With TPSS, we obtain for a neutral O-site vacancy in 3R-AgAlO2 (28-atom cell, from the pure elements) (remark: doubtful: it includes the strain energy of another functional's geometry) an energy of formation of 4.6 eV.
With DFT-PBE, we obtain for AlCu (P4/mmm) a DOS within ~0.4 eV of EF of 0.323 states/eV per atom.
With r²SCAN+D3(BJ)-ATM, we obtain for K2O6BrCl (R3m) an E_f of -0.8 eV atom⁻¹.
Calculations on CdHgSTe (P3m1) with DFT-PBEsol (remark: doubtful) yield a Voigt–Reuss–Hill shear modulus of 12.85 GPa, a polycrystalline Young's modulus (Hill) of 35.42 GPa, a c11 of 65.46 GPa, a c12 of 43.51 GPa, a c13 of 34.58 GPa and a c33 of 81.03 GPa.
With DFT-PBE, we obtain for a (100)-oriented Ir2GeSi surface (P21) (4.8 Å film) a specific surface energy of 0.9 J/m2.
Calculations on Mg2BrCl3 (Cm) with PW91 yield a calculated energy band gap of 5.0 eV.
With Stillinger-Weber (force field), we obtain for Hg2ZnTe2S (Cm) an isotropic aggregate VS of 1.587 km s⁻¹ and a ΘD (elastic) of 173.5 K.
With PET-MAD-S 1.6 (machine-learned potential), we obtain for Ge replacing As (next to 1 Al and 3 Ga) in CuPt-ordered GaAlAs2 (1 in 14) a ΔE_sub of 1.4 eV.
With r²SCAN+D3(BJ), we obtain for a neutral Se vacancy (site 1 of 3) in Mo2SSe3 (P-6m2) (36-atom cell, from the pure elements) an energy of formation of 3.0 eV.
Calculations on a (111)-oriented Cu3Au-type TiZn3 surface (11.1 Å film) with DFT-PBEsol yield a specific surface energy of 1.6 J/m2.
With DFT-HSE06, we obtain for a (11-20)-oriented w-BN surface (P63mc) (7.6 Å film) an IP of 7.5 eV.
Calculations on a neutral Li-site vacancy (6-fold site) in Li2ZrWO6 (R3) (40-atom cell) with DFT-PBEsol yield a net spin magnetic moment per cell of 0.999 μ_B and a highest spin moment of any atom of 0.089 μ_B.
Calculations on a (10-10)-oriented WN surface (P63mc) (5.0 Å film) with DFT-PBE yield a work function Φ of 4.9 eV. Experimentally, WN (phase not stated) has a work function of 5 eV (capacitor top electrode material).
With PBE+D3, we obtain for a freestanding sheet of alpha-SnO (P4/nmm) (1 layer) a CBM depth below vacuum of 2.3 eV. Experimentally, SnO (P4/nmm) has an electron affinity of 3.8 eV (printed film about 4 nm thick, UPS).
Calculations on the (10-10) surface of Mg5Pb (P-62m) (9.6 Å film) with DFT (LDA) (remark: doubtful) yield a DOS within ~0.2 eV of EF of 0.416 states/eV per atom.
With revPBE+D3(BJ), we obtain for N replacing O (next to 1 Cd and 3 In) in CdZnIn4O8 (F-43m) (12.5% N) a calculated widest DOS gap near the Fermi level EF of 0.514 eV and a calculated E_gap (HOMO-LUMO) of 0.000 eV.